Simulation summary

* rhombohedral InB$_3$N$_2$As$_2$ (R3m), pressure: 12 GPa: GGA-PBE computed energy band gap 0.00 eV
* cubic Pd-Cd compound Pd$_3$Cd$_7$ (Im$\bar{3}$m): vdW-DF-C09 computed energy band gap 0.00 eV
* GaAlN2 (P3m1), P3m1 order with 50% unlike pairs: PBE0@PBE computed energy band gap 4.66 eV
* tetragonal MoWO$_6$ (molybdenum tungsten oxide) (P4mm): HSE03 computed energy band gap 0.99 eV